DFT results

We ran PBEsol on HSE06 geometries on the F interstitial adjacent to a Si vacancy in diamond cubic Si (charge -1, spin 1, about C3v symmetry, nucleus: Si with 4 Si at 2.36 to 2.37 Å, 3.91 Å from the atom with the most spin, mean of 6 alike) and found that its net spin on the atom (in its Voronoi cell) is 0.024 electrons.

We ran DD-PBE0 on HSE06 geometries on a Cu-on-Si substitution in 4H-SiC (P6_3mc) (4H polytype, charge -2, spin 1/2, on the hexagonal site of Si, about Cs symmetry, nucleus: Si with 4 C at 1.82 to 1.90 Å, 3.08 Å from the atom with the most spin, mean of 4 alike) and found that its net spin on the atom (in its Voronoi cell) is 0.003 electrons.

We ran DD-PBE0 on HSE06 geometries on a N-on-O substitution adjacent to a Mg-on-Hf substitution in monoclinic HfO2 (P2_1/c) (charge +2, spin 1/2, on the O site with 3 Hf at a mean 2.08 Å, about C1 symmetry, nucleus: Hf with 7 O at 2.04 to 2.25 Å, 3.06 Å from the atom with the most spin) and found that its net spin on the atom (in its Voronoi cell) is 0.012 electrons.